| Formula | Case | Method | Remark | Result |
|---|---|---|---|---|
| a-InGaZnO$_4$ obtained at a quenching rate of 270 K ps⁻¹ | O atom (neighbours Zn at 1.93 Å (which has 4 O), Zn at 1.99 Å (5 O), Zn at 2.03 Å (6 O), In at 2.09 Å (5 O)), defect-free quenched configuration #7, spectral broadening 1 eV, measured ZnO peak used as the energy calibration standard | r²SCAN with half a core hole | such values missed their lab check; a learned potential made the glass | onset of the O K-edge absorption (where the cross-section reaches 0.25 Mb) 531.34 eV; centroid of the O K-edge absorption (over 528 to 548 eV) 539.12 eV; peak energy of the O K-edge absorption (1st of 4 peaks) 535.0 eV; peak energy of the O K-edge absorption (2nd of 4 peaks) 536.6 eV; peak energy of the O K-edge absorption (3rd of 4 peaks) 541.5 eV; peak energy of the O K-edge absorption (4th of 4 peaks) 547.3 eV |
| a-In-Zn-O (cation ratio In:Zn = 1:1) | O atom (of a hydroxyl; neighbours Zn at 2.03 Å (which has 5 O), In at 2.27 Å (6 O), In at 2.36 Å (5 O); H at 0.984 Å; 0.98 Å from the defect) at interstitial H (charge +1; as a hydroxyl; nearest metals Zn at 2.5 Å, Zn at 2.6 Å, Zn at 2.6 Å, In at 2.6 Å and In at 2.8 Å), convolved with a 1 eV broadening function, energies calibrated on the observed peak of ZnO | r²SCAN with a full core hole | such values missed their lab check; a learned potential made the glass | onset of the O K-edge absorption (where the cross-section reaches 0.25 Mb) 533.19 eV; centroid of the O K-edge absorption (over 528 to 548 eV) 539.42 eV; peak energy of the O K-edge absorption (1st of 3 peaks) 534.9 eV; peak energy of the O K-edge absorption (2nd of 3 peaks) 536.6 eV; peak energy of the O K-edge absorption (3rd of 3 peaks) 539.9 eV |
| a-Ga-Zn-O (cation ratio Ga:Zn = 1:1) | O atom (neighbours Ga at 1.87 Å (which has 4 O), Ga at 1.88 Å (4 O), Ga at 2.07 Å (5 O)), defect-free quenched configuration #4, spectral broadening 1 eV, measured ZnO peak used as the energy calibration standard | r²SCAN with half a core hole | such values missed their lab check; a learned potential made the glass | onset of the O K-edge absorption (where the cross-section reaches 0.25 Mb) 532.94 eV; centroid of the O K-edge absorption (over 528 to 548 eV) 538.90 eV; peak energy of the O K-edge absorption (the only peak) 535.2 eV |
| amorphous In-Ga-Zn-O (In:Ga:Zn = 1:4:1) | O atom (neighbours Ga at 1.86 Å (which has 5 O), Ga at 1.86 Å (3 O); 3.15 Å from the defect) at an O vacancy (charge 0; the missing O was bonded to 3 Ga; nearest metals Ga at 1.5 Å, Ga at 1.7 Å, Ga at 2.5 Å, Ga at 3.3 Å and Ga at 3.5 Å), convolved with a 1 eV broadening function, energies calibrated on the observed peak of ZnO | r²SCAN with a full core hole | such values missed their lab check; a learned potential made the glass | onset of the O K-edge absorption (where the cross-section reaches 0.25 Mb) 531.65 eV; centroid of the O K-edge absorption (over 528 to 548 eV) 538.45 eV; peak energy of the O K-edge absorption (1st of 5 peaks) 534.4 eV; peak energy of the O K-edge absorption (2nd of 5 peaks) 536.7 eV; peak energy of the O K-edge absorption (3rd of 5 peaks) 539.5 eV; peak energy of the O K-edge absorption (4th of 5 peaks) 542.7 eV |
| a-Ga-Zn-O (cation ratio Ga:Zn = 2:1) | mean spectrum of 8 random O atoms, defect-free quenched configuration #6, spectral broadening 1 eV, measured ZnO peak used as the energy calibration standard | LAK with a full core hole on r²SCAN geometries | such values missed their lab check; a learned potential made the glass | onset of the O K-edge absorption (where the cross-section reaches 0.25 Mb) 532.65 eV; centroid of the O K-edge absorption (over 528 to 548 eV) 538.76 eV; peak energy of the O K-edge absorption (the only peak) 534.8 eV |
| a-In-Zn-O (cation ratio In:Zn = 5:1) | O atom (neighbours Zn at 2.00 Å (which has 4 O), In at 2.11 Å (5 O), In at 2.19 Å (6 O), In at 2.41 Å (5 O); 3.24 Å from the defect) at an O vacancy (charge 0; the missing O was bonded to 3 In; nearest metals In at 1.7 Å, In at 1.8 Å, In at 2.1 Å, In at 3.5 Å and In at 3.8 Å), convolved with a 1 eV broadening function, energies calibrated on the observed peak of ZnO | LAK with a full core hole on r²SCAN geometries | such values missed their lab check; a learned potential made the glass; it may ionize in a larger cell | onset of the O K-edge absorption (where the cross-section reaches 0.25 Mb) 531.28 eV; centroid of the O K-edge absorption (over 528 to 548 eV) 538.33 eV; peak energy of the O K-edge absorption (1st of 4 peaks) 533.3 eV; peak energy of the O K-edge absorption (2nd of 4 peaks) 537.1 eV; peak energy of the O K-edge absorption (3rd of 4 peaks) 539.0 eV; peak energy of the O K-edge absorption (4th of 4 peaks) 544.9 eV |
| amorphous In-Ga-Zn-O (In:Ga:Zn = 3:2:1) | O atom (neighbours Ga at 1.85 Å (which has 4 O), In at 2.15 Å (5 O), In at 2.28 Å (6 O)), defect-free quenched configuration #6, spectral broadening 1 eV, measured ZnO peak used as the energy calibration standard | LAK with a full core hole on r²SCAN geometries | such values missed their lab check; a learned potential made the glass | onset of the O K-edge absorption (where the cross-section reaches 0.25 Mb) 531.60 eV; centroid of the O K-edge absorption (over 528 to 548 eV) 538.19 eV; peak energy of the O K-edge absorption (1st of 2 peaks) 533.3 eV; peak energy of the O K-edge absorption (2nd of 2 peaks) 536.5 eV |
| amorphous Ga-Zn oxide (Ga:Zn = 5:1) | O atom (neighbours Ga at 1.90 Å (which has 4 O), Ga at 1.95 Å (5 O), Ga at 2.01 Å (5 O), Zn at 2.03 Å (5 O)), defect-free, quenched sample 1, 1 eV broadening, energy scale calibrated to ZnO's measured peak | LAK with a full core hole on r²SCAN geometries | such values missed their lab check; a learned potential made the glass | onset of the O K-edge absorption (where the cross-section reaches 0.25 Mb) 533.37 eV; centroid of the O K-edge absorption (over 528 to 548 eV) 539.02 eV; peak energy of the O K-edge absorption (1st of 3 peaks) 535.1 eV; peak energy of the O K-edge absorption (2nd of 3 peaks) 537.4 eV; peak energy of the O K-edge absorption (3rd of 3 peaks) 540.7 eV |
| a-In-Zn-O (cation ratio In:Zn = 2:1) | O atom (of a hydroxyl; neighbours Zn at 2.13 Å (which has 5 O), In at 2.17 Å (6 O), In at 2.27 Å (6 O); H at 0.978 Å; 0.98 Å from the defect) at interstitial H (charge +1; as a hydroxyl; nearest metals Zn at 2.4 Å, In at 2.5 Å, Zn at 2.5 Å, In at 2.9 Å and Zn at 3.1 Å), convolved with a 1 eV broadening function, energies calibrated on the observed peak of ZnO | r²SCAN with half a core hole | such values missed their lab check; a learned potential made the glass | onset of the O K-edge absorption (where the cross-section reaches 0.25 Mb) 533.50 eV; centroid of the O K-edge absorption (over 528 to 548 eV) 540.00 eV; peak energy of the O K-edge absorption (1st of 2 peaks) 536.9 eV; peak energy of the O K-edge absorption (2nd of 2 peaks) 540.2 eV |
| amorphous In-Ga-Zn-O (In:Ga:Zn = 2:1:3) | O atom (neighbours Zn at 1.94 Å (which has 4 O), Zn at 1.97 Å (4 O), In at 2.08 Å (5 O), Zn at 2.47 Å (5 O); 3.86 Å from the defect) at an O vacancy (charge +2; the missing O was bonded to 1 In and 3 Zn; nearest metals Zn at 1.9 Å, Zn at 2.1 Å, In at 2.5 Å, Zn at 2.6 Å and Zn at 3.1 Å), convolved with a 1 eV broadening function, energies calibrated on the observed peak of ZnO | r²SCAN with half a core hole | such values missed their lab check; a learned potential made the glass | onset of the O K-edge absorption (where the cross-section reaches 0.25 Mb) 531.11 eV; centroid of the O K-edge absorption (over 528 to 548 eV) 538.41 eV; peak energy of the O K-edge absorption (1st of 2 peaks) 536.5 eV; peak energy of the O K-edge absorption (2nd of 2 peaks) 539.5 eV |
| amorphous In-Ga oxide (In:Ga = 1:2) | O atom (of a hydroxyl; neighbours Ga at 1.90 Å (which has 4 O), Ga at 2.15 Å (6 O), In at 2.59 Å (5 O); H at 0.986 Å; 0.99 Å from the defect) at interstitial H (charge +1; as a hydroxyl; nearest metals Ga at 2.3 Å, Ga at 2.7 Å, In at 2.7 Å, Ga at 2.8 Å and Ga at 2.9 Å), 1 eV broadening, energy scale calibrated to ZnO's measured peak | r²SCAN with half a core hole | such values missed their lab check; a learned potential made the glass; includes a lasting rearrangement of the glass | onset of the O K-edge absorption (where the cross-section reaches 0.25 Mb) 533.74 eV; centroid of the O K-edge absorption (over 528 to 548 eV) 540.42 eV; peak energy of the O K-edge absorption (the only peak) 540.9 eV |
| a-In-Ga-O (cation ratio In:Ga = 2:1) | O atom (of a hydroxyl; neighbours In at 2.20 Å (which has 6 O), In at 2.20 Å (7 O), In at 2.48 Å (6 O); H at 0.989 Å; 0.99 Å from the defect) at interstitial H (charge +1; as a hydroxyl; nearest metals In at 2.5 Å, In at 2.6 Å, Ga at 2.6 Å, In at 3.0 Å and In at 3.3 Å), convolved with a 1 eV broadening function, energies calibrated on the observed peak of ZnO | r²SCAN with half a core hole | such values missed their lab check; a learned potential made the glass | onset of the O K-edge absorption (where the cross-section reaches 0.25 Mb) 533.36 eV; centroid of the O K-edge absorption (over 528 to 548 eV) 539.85 eV; peak energy of the O K-edge absorption (1st of 2 peaks) 534.8 eV; peak energy of the O K-edge absorption (2nd of 2 peaks) 539.4 eV |
| amorphous In-Ga-Zn-O (In:Ga:Zn = 2:3:1) | O atom (neighbours Zn at 2.00 Å (which has 5 O), Zn at 2.02 Å (5 O), In at 2.14 Å (6 O), In at 2.21 Å (6 O)), defect-free quenched configuration #5, spectral broadening 1 eV, measured ZnO peak used as the energy calibration standard | r²SCAN with half a core hole | such values missed their lab check; a learned potential made the glass | onset of the O K-edge absorption (where the cross-section reaches 0.25 Mb) 531.31 eV; centroid of the O K-edge absorption (over 528 to 548 eV) 538.60 eV; peak energy of the O K-edge absorption (1st of 4 peaks) 532.5 eV; peak energy of the O K-edge absorption (2nd of 4 peaks) 538.1 eV; peak energy of the O K-edge absorption (3rd of 4 peaks) 541.0 eV; peak energy of the O K-edge absorption (4th of 4 peaks) 546.9 eV |
| a-In-Ga-O (cation ratio In:Ga = 1:5) | O atom (neighbours Ga at 1.82 Å (which has 4 O), Ga at 1.87 Å (5 O), Ga at 2.01 Å (5 O)), defect-free quenched configuration #2, spectral broadening 1 eV, measured ZnO peak used as the energy calibration standard | LAK with a full core hole on r²SCAN geometries | such values missed their lab check; a learned potential made the glass | onset of the O K-edge absorption (where the cross-section reaches 0.25 Mb) 532.76 eV; centroid of the O K-edge absorption (over 528 to 548 eV) 538.97 eV; peak energy of the O K-edge absorption (1st of 3 peaks) 534.7 eV; peak energy of the O K-edge absorption (2nd of 3 peaks) 539.5 eV; peak energy of the O K-edge absorption (3rd of 3 peaks) 544.3 eV |